Simulation summary

Si: silicon with 2 Si and 1 Sn added, structure 23d033 | r2SCAN | energy relative to the starting structure: -0.73 eV